Simulation summary

Compound & Symmetry & Functional & Result \\
\hline
MnGa2Al6 & P-62m & r²SCAN & ε″ (interband, 0.5 eV) 137; ε″ (interband, 0.75 eV) 72; ε″ (interband, 1 eV) 50; ε″ (interband, 1.25 eV) 65; ε″ (interband, 1.5 eV) 62; ε″ (interband, 2 eV) 52 \\
Ag$_2$F$_5$ & C2/c & r²SCAN & ε″ (interband, 0.5 eV) 11; ε″ (interband, 0.75 eV) 15; ε″ (interband, 1 eV) 14; ε″ (interband, 1.25 eV) 10; ε″ (interband, 1.5 eV) 7.1; ε″ (interband, 2 eV) 3.9 \\
ruthenium trioxide & P6$_3$22 & r²SCAN & ε″ (interband, 3 eV) 9.5; ε″ (interband, 5 eV) 2.6 \\
Zn$_4$RhY$_5$ & P4/mmm & r²SCAN & ε″ (interband, 0.5 eV) 30; ε″ (interband, 0.75 eV) 19; ε″ (interband, 1 eV) 19; ε″ (interband, 1.25 eV) 17; ε″ (interband, 1.5 eV) 21; ε″ (interband, 2 eV) 14 \\